H⁺ fragment ion production via e⁻ + TeH(NiPr2) → Te(NiPr2) + H⁺ + 2e⁻ in the gas phase
functional: B2GP-PLYP-D3(BJ)//ωB97X-D3(BJ)
remark: not checked against measurements
thermochemical threshold Eth(0 K): 15.89 eV